* triclinic ZnIn$_{3}$AsTe$_{4}$ (space group P1), on the lattice of ZnIn3AsSe4: HSE06 calculated direct band gap 1.687 eV
* Mg6HgSe3Te4 (space group R3m): HSE06 calculated direct band gap 1.574 eV